DFT results

[rev-vdW-DF2//r2SCAN+rVV10] Si(111):H with one H per top Si, etch step (*Si)GeCl3 + Cl(g) → *Si• + GeCl4(g) (Cl• breaking the last Ge-Si back bond, from the Ge side), 1.15 nm² slab cell (remark: not checked against measurements; without the halogen atom's spin-orbit coupling): adsorption energy before reaction (negative if bound) = -0.39 eV, ΔE (separated reactants → separated products) = -0.84 eV
[HSE06-D3(BJ)//r2SCAN+rVV10] adatom-reconstructed clean Ge(111)-2×2, reaction GeH4(g) → GeH3* + H* (dissociative adsorption; GeH3 goes to the Ge rest atom and H to the Ge adatom) at an adatom and the nearest rest atom (bare Ge and bare Ge), in-plane supercell area 1.66 nm² (remark: not checked against measurements): adsorption energy before reaction (negative if bound) = -0.39 eV, product energy referenced to the separated reactants = -1.24 eV
[ωB97M-V//r2SCAN+rVV10] amorphous SiO2 surface with an OH density of 4.1 nm⁻², reaction O-H* + AlCl3 → O-AlCl2* + HCl (first ligand exchange), in-plane supercell area 1.45 nm² (remark: not checked against measurements; one patch of a glass that a learned potential made): adsorption energy before reaction (negative if bound) = -1.83 eV, energy of the separated products relative to the separated reactants = -0.94 eV, reaction energy for the lowest-energy site found, between separated reactants and separated products = -1.35 eV, product-complex energy relative to the separated reactants (products adsorbed, not yet desorbed) = -1.22 eV, desorption energy of the gaseous product = 0.27 eV
[RPBE//r2SCAN+rVV10] bare silicon (001) wafer surface, 2×1 reconstructed, reaction SnH4(g) → SnH3* + H* (dissociative adsorption; SnH3 goes to the Ge atom and H to the Si atom) at the two atoms of one dimer (bare Si and bare Ge), in-plane supercell area 2.36 nm² (remark: not checked against measurements): adsorption energy before reaction (negative if bound) = -0.23 eV, product energy referenced to the separated reactants = -1.60 eV
[ωB97M-V//r2SCAN+rVV10] amorphous Al2O3 with 7.2×10¹⁴ F atoms/cm², ligand transfer F* + AlCl(CH3)2 → Cl* + AlF(CH3)2, which hands Cl to a top Al atom (originally bonded to 2 O and 2 F), 1.11 nm² slab cell (remark: not checked against measurements; one patch of a glass that a learned potential made; the surface is metastable, as it has a lower form): adsorption energy before reaction (negative if bound) = -1.95 eV, ΔE (separated reactants → separated products) = -0.01 eV, final-state energy before desorption, relative to the separated reactants = -1.24 eV, product desorption energy = 1.23 eV
[HSE06-D3(BJ)//r2SCAN+rVV10] amorphous InGaZnO4 surface with an OH density of 6.9 nm⁻², etch step *In + *OH + HF(g) → *In-F + H2O(g) (HF turning OH into H2O, with its F going to In), 1.16 nm² slab cell (remark: not checked against measurements; one patch of a glass that a learned potential made; the surface is metastable, as it has a lower form): adsorption energy before reaction (negative if bound) = -0.94 eV, ΔE (separated reactants → separated products) = -0.45 eV, final-state energy before desorption, relative to the separated reactants = -1.06 eV, product desorption energy = 0.61 eV
[rev-vdW-DF2//r2SCAN+rVV10] bare NiSi(010), in the setting Pnma, whose b is the shortest axis, etch step NF3(g) → F (on 1 Si) + NF2 (on 1 Si) (NF3 breaking its N-F bond), 1.13 nm² cell (remark: not checked against measurements; the surface is metastable, as it has a lower form): adsorption energy before reaction (negative if bound) = -0.27 eV, energy of reaction, separated reactants to product = -4.25 eV
[rev-vdW-DF2//r2SCAN+rVV10] bare (-111) surface of monoclinic ZrO2, ligand transfer O* + SO2Cl2 → O-SO2Cl* + Cl*, which hands Cl to a top Zr atom (originally bonded to 6 O), 1.33 nm² slab cell (remark: not checked against measurements): adsorption energy before reaction (negative if bound) = -0.73 eV, energy of reaction, separated reactants to product = -2.89 eV
[HSE06-D3(BJ)//r2SCAN+rVV10] bare (-111) surface of monoclinic HfO2, etch step *Hf + *OH + HF(g) → *Hf-F + H2O(g) (HF turning OH into H2O; once the site has reacted with 1 HF), 1.31 nm² slab cell (remark: not checked against measurements): adsorption energy before reaction (negative if bound) = -0.67 eV, ΔE (separated reactants → separated products) = -0.22 eV, final-state energy before desorption, relative to the separated reactants = -1.06 eV, product desorption energy = 0.84 eV
[rev-vdW-DF2//r2SCAN+rVV10] clean β2(2×4) reconstruction of GaAs(001), reaction Ga(CH3)3(g) → Ga(CH3)2* + CH3* (dissociative adsorption) at the two atoms of one dimer (bare As and bare As), first-layer dimer, supercell area 2.55 nm² (remark: not checked against measurements): adsorption energy before reaction (negative if bound) = -0.51 eV, product energy referenced to the separated reactants = -1.00 eV
[r2SCAN+rVV10] β-Si3N4(0001), surface coverage 6.0 NH2 nm⁻² and 6.0 NH nm⁻², reaction N-SiH2I* + NH3 → N-SiH2(NH2)* + HI (co-reactant's ligand exchange; following N-H* + SiH2I2 → N-SiH2I* + HI; the grafted Si is bonded to one NH of the surface), in-plane supercell area 1.50 nm² (remark: not checked against measurements): adsorption energy before reaction (negative if bound) = -0.33 eV, energy of the separated products relative to the separated reactants = 0.50 eV, product-complex energy relative to the separated reactants (products adsorbed, not yet desorbed) = -0.58 eV, desorption energy of the gaseous product = 1.08 eV
[r2SCAN+rVV10] otherwise adsorbate-free GaN(11-20) surface, reaction H2(g) + C2H5* → H* + C2H6(g) (exchange with a surface group; the molecule's H atom bonds to the surface group's C atom, and the rest of the molecule stays on the surface) at a surface Ga atom, H on an adjacent N, 1.14 nm² surface cell (remark: not checked against measurements): adsorption energy before reaction (negative if bound) = -0.14 eV, energy of the separated products relative to the separated reactants = -0.06 eV, product-complex energy relative to the separated reactants (products adsorbed, not yet desorbed) = -0.45 eV, desorption energy of the gaseous product = 0.39 eV
[ωB97M-V//r2SCAN+rVV10] hydroxylated beta-Ga2O3 (010) surface with 5.8 terminal and 5.8 bridging OH groups per square nanometre, reaction O-GaMe2* + O → O-GaMe(CH2)* + OH (hydrogen abstraction by a radical; following O-H* + GaMe3 → O-GaMe2* + CH4; the grafted Ga is bonded to one O and one OH of the surface), in-plane supercell area 1.37 nm² (remark: not checked against measurements): adsorption energy before reaction (negative if bound) = -0.26 eV, energy of the separated products relative to the separated reactants = -0.13 eV
[HSE06-D3(BJ)//r2SCAN+rVV10 with a ωB97M-V cluster correction] H-passivated Si0.75Ge0.25(001)-2×1, except at the reaction site, reaction SiHCl3(g) → SiHCl2* + Cl* (dissociative adsorption) at the two atoms of one dimer (bare Si and bare Si), in-plane supercell area 2.41 nm² (remark: not checked against measurements; one random arrangement of the alloy): adsorption energy before reaction (negative if bound) = -0.49 eV, product energy referenced to the separated reactants = -2.58 eV
[HSE06-D3(BJ)//r2SCAN+rVV10] 4H-SiC(000-1):H surface, reaction Al(CH3)3(g) + H* → Al(CH3)2* + CH4(g) (exchange with a surface group; the two bonds swap partners) at a surface C atom, A_cell = 0.98 nm² (remark: not checked against measurements): reactant adsorption energy (negative if bound) = -0.59 eV, reaction energy with reactants and products at infinite separation = -0.85 eV, reaction energy ΔE from non-interacting reactants to adsorbed products, desorption not included = -1.04 eV, desorption energy of the gas-phase product = 0.19 eV
[HSE06-D3(BJ)//r2SCAN+rVV10] otherwise clean AlN(11-20), reaction NH3(g) + H* → NH2* + H2(g) (exchange with a surface group; the molecule's H atom bonds to the surface group's H atom, and the rest of the molecule stays on the surface) at a surface Al atom, 1.07 nm² cell (remark: not checked against measurements): adsorption energy before reaction (negative if bound) = -2.19 eV, energy of the separated products relative to the separated reactants = -0.70 eV, product-complex energy relative to the separated reactants (products adsorbed, not yet desorbed) = -0.99 eV, desorption energy of the gaseous product = 0.29 eV
[HSE06-D3(BJ)//r2SCAN+rVV10] bare InP(110) surface, reaction Mg(C5H5)2(g) → MgC5H5* + C5H5* (dissociative adsorption; MgC5H5 goes to the P atom and C5H5 to the In atom) at two bonded surface atoms (bare In and bare P), in-plane supercell area 1.47 nm² (remark: not checked against measurements): adsorption energy before reaction (negative if bound) = -1.47 eV, product energy referenced to the separated reactants = -1.14 eV
[r2SCAN+rVV10] unpassivated Ru(0001) surface, reaction MoF6 → MoF5* + F* (dissociative adsorption), in-plane supercell area 1.01 nm² (remark: not checked against measurements): adsorption energy before reaction (negative if bound) = -2.33 eV, product energy referenced to the separated reactants = -2.75 eV, E_rxn at the most stable site found (product vs. separated reactants) = -2.96 eV
[HSE06-D3(BJ)//r2SCAN+rVV10] H-passivated Si(001)-2×1, except at the reaction site, with a single P atom in the closest non-bonded top-layer site of the same type, reaction SiHCl3(g) → SiHCl2* + Cl* (dissociative adsorption) at the two atoms of one dimer (bare Si and bare Si), no H on P, 2.36 nm² surface cell (remark: not checked against measurements): adsorption energy before reaction (negative if bound) = -0.54 eV, product energy referenced to the separated reactants = -2.63 eV
[RPBE//r2SCAN+rVV10] bare Cu(100), etch step CHF3(g) → CHF2 (on 1 Cu) + F (on 3 Cu) (CHF3 breaking its C-F bond), 1.01 nm² cell (remark: not checked against measurements): adsorption energy before reaction (negative if bound) = 0.20 eV, energy of reaction, separated reactants to product = 0.91 eV